WHfO4 (space group #7), sheared by +2.25% between the [001] and [010] axes
functional: PBEsol
E(ε) − E(0): 2.211 meV per atom
σ_shear: 2.915 GPa

Al3CuCo2 (space group #12), (001)-plane biaxial strain: -3.6%, cell clamped out of plane
functional: PET-OMat-S (machine-learned potential)
E(ε) − E(0): 34.24 meV per atom
avg. in-plane stress (+ = tension): -13.25 GPa

ZnHgSSe (space group Pmm2), +3% biaxial strain in the (001) plane
functional: Stillinger-Weber (force field)
E(ε) − E(0): 11.36 meV per atom
avg. in-plane stress (+ = tension): 2.507 GPa

titanium(IV) bromide (space group #15), (001)-plane biaxial strain: +2.4%, cell clamped out of plane
functional: r2SCAN+D3(BJ)
E(ε) − E(0): 1.807 meV per atom
avg. in-plane stress (+ = tension): 0.514 GPa

wurtzite zinc(II) sulfide (space group #186), biaxial ε∥ = +1%, (0001) plane
functional: PBE
E(ε) − E(0): 1.521 meV per atom
avg. in-plane stress (+ = tension): 1.384 GPa

Fe3Co3PtNi5 (space group Pm), +1.2% uniaxial strain along [001]
functional: PET-OMat-S (machine-learned potential)
E(ε) − E(0): 0.860 meV per atom
σ (uniaxial, tension positive): 2.006 GPa

Ba3P6N8O6 (space group #147), sheared by +4.5% between the [1-100] and [11-20] axes
functional: MACE-MPA-0 (machine-learned potential)
E(ε) − E(0): 5.952 meV per atom
σ_shear: 3.182 GPa

TiGe2O6 (space group #5), (001)-plane biaxial strain: +2.25%, cell clamped out of plane
functional: WC
E(ε) − E(0): 2.575 meV per atom
avg. in-plane stress (+ = tension): 1.215 GPa

zinc-blende carborundum, biaxial ε∥ = +1%, (111) plane
functional: PET-OMat-S (machine-learned potential)
E(ε) − E(0): 3.604 meV per atom
avg. in-plane stress (+ = tension): 5.383 GPa

perovskite TaSrNO2 (space group #140), (100)-plane biaxial strain: +4.5%, cell clamped out of plane
functional: PET-OMat-S (machine-learned potential)
E(ε) − E(0): 67.97 meV per atom
avg. in-plane stress (+ = tension): 16.30 GPa

ordered In0.5Al0.5P (space group #115), uniaxially strained by +1.6% along [001]
functional: GFN1-xTB (tight binding)
E(ε) − E(0): 0.980 meV per atom
σ (uniaxial, tension positive): 0.837 GPa

Zr2AlN (space group P63/mmc), -1% biaxial strain in the (0001) plane
functional: PET-MAD-S 1.6 (machine-learned potential)
E(ε) − E(0): 3.000 meV per atom
avg. in-plane stress (+ = tension): -2.958 GPa

chalcostibite-type copper antimony diselenide, (010)-plane biaxial strain: -3%, cell clamped out of plane
functional: PBE
E(ε) − E(0): 14.06 meV per atom
avg. in-plane stress (+ = tension): -3.273 GPa

Al6Cu2AgCo (space group #156), sheared by +6.75% between the [1-100] and [11-20] axes
functional: PET-OMAD-S (machine-learned potential)
E(ε) − E(0): 11.84 meV per atom
σ_shear: 3.695 GPa

ordered MgS0.5Se0.5 (space group #115), +1.6% strain along [001], no Poisson relaxation
functional: r2SCAN+D3(BJ)
E(ε) − E(0): 1.328 meV per atom
σ (uniaxial, tension positive): 1.101 GPa

ordered Ga0.75Al0.25N (space group #156), sheared by +2.4% between the [0001] and [1-100] axes
functional: GFN1-xTB (tight binding)
E(ε) − E(0): 0.959 meV per atom
σ_shear: 0.997 GPa

ordered WS1.5Se0.5, 2D sheet, biaxially strained in plane by +3%
functional: PBEsol
E(ε) − E(0): 26.51 meV per atom
average in-plane stress (tensile positive): 4.721 N/m

AlAg2Co (space group #156), +1.5% strain along [11-20], no Poisson relaxation
functional: PET-OMat-S (machine-learned potential)
E(ε) − E(0): 1.592 meV per atom
σ (uniaxial, tension positive): 2.112 GPa

1T-rhodium ditelluride (space group #164), biaxial ε∥ = -1.2%, (0001) plane
functional: PET-MAD-S 1.6 (machine-learned potential)
E(ε) − E(0): 2.113 meV per atom
avg. in-plane stress (+ = tension): -1.032 GPa

Ge2SiC (space group P3m1), +3% biaxial strain in the (0001) plane
functional: LDA
E(ε) − E(0): 17.08 meV per atom
avg. in-plane stress (+ = tension): 5.949 GPa

ordered Hf0.5Zr0.5Se2 (space group #12), uniaxially strained by -3% along [100]
functional: PBE+D3(BJ)
E(ε) − E(0): 3.185 meV per atom
σ (uniaxial, tension positive): -1.429 GPa

Mo2WN3 (space group #164), biaxial ε∥ = -0.8%, (0001) plane
functional: PET-MAD-S 1.6 (machine-learned potential)
E(ε) − E(0): 2.101 meV per atom
avg. in-plane stress (+ = tension): -4.337 GPa

Zn2CdO3 (space group #36), biaxial ε∥ = -2%, (001) plane
functional: MACE-MPA-0 (machine-learned potential)
E(ε) − E(0): 5.759 meV per atom
avg. in-plane stress (+ = tension): -3.407 GPa

Al2Ga2InAs5 (space group #8), uniaxially strained by -2% along [010]
functional: PET-OMAD-S (machine-learned potential)
E(ε) − E(0): 2.820 meV per atom
σ (uniaxial, tension positive): -1.867 GPa